pristine ruthenium (0001) substrate, surface Ru atom (bonded to 9 Ru, and to N of the adsorbate; 0.1 Å above the adsorbate-free surface's top heavy atom; one of 3 alike) beside intact adsorbed NH, coverage 0.99 per nm² by r2SCAN on r2SCAN+rVV10 geometries → atoms-in-molecules (AIM) charge on Ru in the ground state 0.17 e, atoms-in-molecules (AIM) charge on Ru with the core vacancy present and its charge counted -0.13 e
clean (110)-oriented RuAl surface, surface Ru atom (bonded to 6 Al and 4 Ru, and to 2 C and Ru of the adsorbate; 0.3 Å above the adsorbate-free surface's top heavy atom) beside reacted RuCp2 (split into C10H9Ru (on Al and Ru) and H (on Ru)), coverage 1.00 per nm² by r2SCAN on r2SCAN+rVV10 geometries (remark: other products may be lower) → atoms-in-molecules (AIM) charge on Ru in the ground state -1.27 e, atoms-in-molecules (AIM) charge on Ru with the core vacancy present and its charge counted -1.20 e
pristine copper (111) substrate, Ru atom (in C5H5Ru; bonded to 5 C, and to 4 Cu of the surface) of the adsorbed product of the step RuCp2 → Ru(C5H5)* + C5H5*, coverage 1.14 per nm² by r2SCAN on r2SCAN+rVV10 geometries (remark: the product may have lower forms) → atoms-in-molecules (AIM) charge on Ru in the ground state 0.25 e, atoms-in-molecules (AIM) charge on Ru with the core vacancy present and its charge counted -0.06 e, Bader electrons gained by the adsorbate upon core-hole creation (overestimates the charge transfer) 1.15
tantalum(III) nitride (TaN) in P-6m2, vacancy-mediated ruthenium diffusion, on N's site, paired with a vacancy of N by r2SCAN → Bader atomic charge of ruthenium in the transition-state configuration -1.37 e, μ(Ru) at the transition state 0.0 Bohr magnetons, V_rel (saddle point) 17.7 Å^3, nearest ruthenium-nitrogen distance at the transition state 2.24 angstrom, nearest ruthenium-tantalum distance at the transition state 2.30 angstrom